Calculated properties

| Crystal | Symmetry | Case | Theory | Remark | Result |
|---|---|---|---|---|---|
| gas-phase DEA reaction MoCl4 + e⁻ → MoCl3⁻ + Cl | - | - | PBE0-D3(BJ)//ωB97X-D3(BJ) | not checked against measurements | thermochemical threshold energy at 0 K 1.03 eV |
| a-InGaZnO (In:Ga:Zn = 1:3:2) | - | Ga atom (neighbours O at 1.85, 1.86, 1.86 and 1.91 Å; nearest metal In at 3.12 Å; 4.57 Å from the defect) at an O vacancy (charge +1; the missing O was bonded to 2 In and 2 Zn; nearest metals In at 2.0 Å, Zn at 2.1 Å, Zn at 2.3 Å, In at 2.8 Å and Zn at 3.2 Å) | r²SCAN | a learned potential made the glass; this form is never the stable one in HSE06 | net s spin on the atom (in its PAW sphere) 0.007 electrons; net p spin on the atom (in its PAW sphere) 0.007 electrons; net d spin on the atom (in its PAW sphere) 0.001 electrons |
| cubic aluminum | Fm-3m, cubic | interstitial H, a further low-energy defect structure, 6 Al adjacent to the H atom, which lies 1.99 Å from the closest ideal Al site | r2SCAN+rVV10 on rescaled r2SCAN geometries | not checked against measurements | relative energy (above r2SCAN's most stable site, which has H next to 4 Al; without zero-point energy) 0.11 eV |
| Os2Al3-type Ru2Al3(110) roughened by a half-monolayer strip of its own atoms between two straight steps | - | terrace width of about 14.3 Å, 124 Å² surface unit cell | LAK + Boltzmann transport | the same calculation in r2SCAN missed its lab check on pure metals | diffuseness 1 - p of electron scattering (share of drift momentum lost, 0 if specular) 0.805; added resistivity times thickness per surface of a thick film (averaged over current directions) 41.29 μΩ cm nm; added resistivity times thickness per surface of a thick film (current along [1-10], parallel to the steps) 16.50 μΩ cm nm; added resistivity times thickness per surface of a thick film (current along [001], across the steps) 66.27 μΩ cm nm |
| Ti adatom on the mixed Si–Ti termination of C49-phase TiSi2(001) | - | bulk-truncated surface | r²SCAN | this method missed its lab check on pure metals' adatoms; its lowest form is Ti on Si's site plus Si adatom; uses lower magnetic states in which it wasn't relaxed; this ideal face wouldn't be stable in equilibrium | migration barrier (along [100]) 1.34 eV; activation energy of diffusion, formation plus migration (along [100], stoichiometric crystal at 300 °C) 2.94 eV; saddle-point energy relative to the unreconstructed defect (along [100]) 0.77 eV |
| H2O adsorbed on Si(100)-(2×1), with one OH and one H on each dimer, and every OH on the same side of the row | - | coverage 0.85 per nm², intact | r2SCAN+rVV10 | - | deformation energy of the surface 0.09 eV; deformation energy of the adsorbate 0.01 eV; interaction energy of the deformed adsorbate and surface -0.80 eV; nonlocal dispersion term of the adsorption energy -0.10 eV; zero-point energy change on adsorption 0.09 eV; highest harmonic wavenumber of the adsorbate 3819 cm-1 |
| CoHCl2 → CoCl2 + H (gas phase) | - | - | B2GP-PLYP-D3(BJ)//ωB97X-D3(BJ) | not checked against measurements; spin-contaminated | bond dissociation energy at 0 K 0.83 eV |
| MoF6 on the (110) surface of molybdenum precovered with 3.6 CH3 species per nm² | - | in-plane cell area 1.12 nm² | rev-vdW-DF2 | this method missed its lab check on clean surfaces; it may split as it lands | adsorption energy (negative if bound) -2.74 eV; change in adsorption energy from the clean surface (positive if weaker) -0.15 eV |
| Al_Si substitutional defect at the Σ5 (210)[001] symmetric tilt GB in NiSi2 (fluorite) | - | Γ = 1/1.30 atoms/nm² | PBEsol | not checked against measurements | segregation energy from a substitutional site in bulk NiSi2 (negative if bound) (most stable site) 0.03 eV |
| N on O's site in amorphous In-Ga-Zn oxide (In:Ga:Zn = 4:1:1) | - | mean over sites | r²SCAN | a learned potential made the glass; not checked against measurements, and a related check on crystals missed; the RPA puts such levels lower in energy | transition level below conduction band (+1/-1) 0.35 eV |
| an isolated pair of neutral Ar and Br atoms | - | lowest electronic state found, classical scattering by the repulsive part of the potential, by centre-of-mass energy | scalar-relativistic r2SCAN | not checked against measurements | momentum-transfer cross section (at 100 eV) 4.09 Å²; momentum-transfer cross section (at 300 eV) 2.39 Å²; momentum-transfer cross section (at 1000 eV) 1.14 Å²; momentum-transfer cross section (at 3000 eV) 0.551 Å² |
| free-standing (111) slab of polar orthorhombic (Pca21) HfO2 with 5 cation layers | - | c is the polar axis, positive surface N-doped and negative surface F-doped, each on 1 of its O sites per 45 Å² cell | r2SCAN+rVV10 | not checked against measurements | spacing between cation layers 1 and 2 (counted from the polarization's positive face) 2.899 Å; spacing between cation layers 2 and 3 (counted from the polarization's positive face) 2.946 Å; spacing between cation layers 3 and 4 (counted from the polarization's positive face) 2.944 Å; spacing between cation layers 4 and 5 (counted from the polarization's positive face) 2.928 Å |
| a-InGaZnO (In:Ga:Zn = 2:2:1) | - | nearest metal to an H on metal at interstitial H (charge -1) | LAK on r2SCAN geometries | such values missed their lab check; a learned potential made the glass; some sites include a lasting rearrangement of the glass; most sites probably have a lower form | size of the quadrupole coupling C_Q of ⁶⁷Zn (mean over 7 sites where that is Zn) 22.3 MHz; size of the quadrupole coupling C_Q of ⁶⁷Zn (lowest of 7 sites where that is Zn) 10.7 MHz; size of the quadrupole coupling C_Q of ⁶⁷Zn (highest of 7 sites where that is Zn) 54.8 MHz; scatter (1σ) of the size of the quadrupole coupling C_Q of ⁶⁷Zn (over 7 sites where that is Zn) 15.3 MHz; size of the quadrupole coupling C_Q of ⁷¹Ga (mean over 10 sites where that is Ga) 18.3 MHz; size of the quadrupole coupling C_Q of ⁷¹Ga (lowest of 10 sites where that is Ga) 10.8 MHz |
| surface reaction CO2_ads → CO_ads + O_ads on CoAl(110), Al/Co termination | - | - | RPBE//rev-vdW-DF2 | - | activation barrier from the adsorbed reactant 0.14 eV; energy of the transition state relative to the gas-phase reactant 0.16 eV |
| the reaction CH3CHC* → CH2CHC* + H* on Si-terminated IrSi(011) (axes b < a < c) | - | - | rev-vdW-DF2 | this method missed its lab check | activation barrier from the adsorbed reactant 1.00 eV |
| N vacancy near the Si3N4/GaN interface, polar faces of GaN | - | 5.3 Å into the amorphous Si3N4 from interface 2, the N face, (000-1), of GaN against Si3N4, total charge +2, reaction: H in the N vacancy → the vacancy + H on a nearby anion | r²SCAN | one path at one site in one model; a route with other bond changes is lower; not checked against measurements | forward barrier 2.35 eV; reverse barrier 1.87 eV |
| adlayer of dmap on Al-terminated θ-CuAl2(001) | - | 1.83 nm² cell, dmap: 1-dimethylamino-2-propoxide | RPBE//rev-vdW-DF2 | not checked against measurements; the surface itself rearranges; may be far too high, as forms that rebuild the surface were set aside | mean formation energy per adsorbate (4.4 per nm², against CH4(g), H2O(g), NH3(g) and H2(g)) 5.77 eV |
| gas-phase oxidative addition Ru(chd)(CO)2 + H2 → RuH2(chd)(CO)2 | - | chd: 1,3-cyclohexadiene | r2SCAN-D4//ωB97X-D3(BJ) | the same calculation in ωB97M-V missed its lab check on activation energies; a lower saddle may exist | transition-state enthalpy at 298 K (relative to the separated reactants, singlet path, step 2 of 2) -46.9 kJ/mol |
| the reaction CH3N* → CH3* + N* on Si-terminated hexagonal MoSi2(10-11) | - | - | RPBE//rev-vdW-DF2 | not checked against measurements | reaction energy (each species adsorbed separately) 0.06 eV |
| amorphous Ga-Zn mixed oxide with a molar Ga-to-Zn ratio of 5:1 | - | Ga atom (bonded to 4 O; 2.98 Å from the defect) at an O vacancy (charge 0; the missing O was bonded to 2 Ga and 1 Zn; nearest metals Ga at 1.6 Å, Ga at 1.8 Å, Zn at 2.5 Å, Ga at 3.0 Å and Ga at 3.3 Å) | r²SCAN | such values missed their lab check; a learned potential made the glass; the sign means little, as η is near 1 | quadrupole coupling C_Q of ⁷¹Ga -15.5 MHz; field-gradient asymmetry η 0.90 |
| gallium nitride | - | N-site F | HSE06 | - | distance from the F atom to its nearest neighbour, Ga (charge +2) 2.18 Å; displacement of the F atom from the lattice site (charge +2) 0.02 Å; distance from the F atom to its nearest neighbour, Ga (charge 0) 1.93 Å; displacement of the F atom from the lattice site (charge 0) 1.12 Å |
| the reaction Al(CH3)3* + RuCl4* → Al(CH3)3Cl* + RuCl3* on Al-terminated RuAl(100) | - | - | harmonic transition-state theory on optB88-vdW//rev-vdW-DF2 | the same calculation in rev-vdW-DF2 missed its lab check on barriers; close to its periodic image, so may depend on the cell's size; further bonds break past the saddle | log10 of the forward rate constant in s⁻¹ (200 °C, per site at unit coverages) 6.0; log10 of the forward rate constant in s⁻¹ (300 °C, per site at unit coverages) 7.1; log10 of the forward rate constant in s⁻¹ (400 °C, per site at unit coverages) 7.8 |
| RhSi thermal ALD with sequential RhF6 and SiH4 pulses on Si-terminated RhSi(011) (MnP-type cell with b < a < c) | - | doses: 10 Pa for 2 s then 100 Pa for 10 s, with 5 s purges | a mean-field microkinetic model on r2SCAN+rVV10//rev-vdW-DF2 (worse than guessing on published processes) | this model missed its lab check; some by-products' volatility is assumed; saturation is unsure, as dense layers rebuild the surface; self-limited growth; the amount may depend on the film's assumed reach | net Rh growth per cycle (300 °C) 12 atoms/nm²; net Si growth per cycle (300 °C) 16 atoms/nm²; net Rh growth per cycle (400 °C) 12 atoms/nm²; net Si growth per cycle (400 °C) 16 atoms/nm² |
| magnesium substituted for cobalt at the Σ11 (113)[1-10] symmetrical tilt grain boundary in fluorite-structured CoSi2 | - | most favorable segregation site, 1 solute per 0.94 nm² | r²SCAN | - | shortest Mg-Si distance from the solute 2.50 Å; shortest Mg-Co distance from the solute 2.60 Å; Voronoi volume of the Mg solute 14.4 Å³ |